Computed values

Compound & Symmetry & System & Method & Remark & E_f [eV/atom] \\
\hline
WP & P6₃/mmc & initially NiAs-type & r²SCAN-L & - & -0.28 \\
VHfS₃Se & P3m1 & - & LDA & - & -1.34 \\
Ba₂HgTe₂F₂ & P4̄m2 & - & SevenNet-0 (machine-learned potential) & - & -2.24 \\
BaC₂N₂Se₂ & C2/c & - & PET-OMat-S (machine-learned potential) & - & -0.41 \\
ordered Sc₀.₅In₀.₅N & Pmmn & - & WC & doubtful: it includes the strain energy of another functional's geometry & -0.94 \\
NaLi2P & R3m & - & r2SCAN & - & -0.65 \\
Ag2RaSiS4 & I-42m & - & r2SCAN & - & -1.06 \\
Ni₆Ga₄AlIn & I4/mmm & - & r²SCAN+rVV10 & - & -0.37 \\
Al₅N₃O₃ & Pmm2 & - & MS0 & - & -2.24 \\
TaNb₂W₃ & P4/mmm & - & vdW-DF2 & - & -0.07 \\
KNaZn2Sb2 & P-3m1 & - & HSE06 & doubtful: it includes the strain energy of another functional's geometry & -0.44 \\
Ba₃MgO & Pm3̄m & - & SCAN & - & -1.15 \\
Ca₄La₄IrRu & I4/mmm & - & mBEEF & - & -0.27 \\
TiTaCN & P31m & - & LDA & doubtful: it includes the strain energy of another functional's geometry & -0.88 \\
Mg2PtAg & Pmmm & - & MS-PBEl & - & -0.56 \\
YLu₃O₈ & Cm & - & LDA & doubtful: it includes the strain energy of another functional's geometry & -3.37 \\
HfRuRhIn & F4̄3m & - & PBEsol & - & -0.65 \\
CaPt3B & P4mm & - & r²SCAN+rVV10 & doubtful: it includes the strain energy of another functional's geometry & -0.76 \\
BaPt4Mg & F-43m & - & rSCAN & doubtful: it includes the strain energy of another functional's geometry & -0.63 \\
MoFe3Si2 & P4/mmm & - & LDA & - & -0.53 \\
NbCu & P63/mmc & - & TM & - & 0.62 \\
Ba₂GaSbO₆ & Fm3̄m & - & r2SCAN & - & -2.42 \\
ordered Ga₀.₅Al₀.₅As & R3̄m & - & PET-MAD-S 1.6 (machine-learned potential) & - & -0.14 \\
SrAlSiP3 & P21 & - & BLYP & doubtful: it includes the strain energy of another functional's geometry & -0.71 \\
TaZrN₂ & P6̄2m & - & HSE06 & doubtful: it includes the strain energy of another functional's geometry & -1.27 \\
LaYPdZn & F4̄3m & - & AM05 & - & -0.47 \\
ordered PbSe₀.₇₅S₁.₂₅ & Cm & - & PBEsol & - & 0.00 \\
ZrV₂CuN & P4/mmm & - & RPA@r²SCAN & - & -0.57 \\
BaB₂SiS₆ & P1 & - & optB86b-vdW & doubtful: it includes the strain energy of another functional's geometry & -1.06 \\
Mg₂PN₃ & Cmc2₁ & - & LDA & - & -1.28 \\
Ga₃AlAs₃Sb & R3m & - & r2SCAN & - & -0.40 \\
KRbAg₂ZrTe₄ & P2 & - & PBEsol & - & -0.73 \\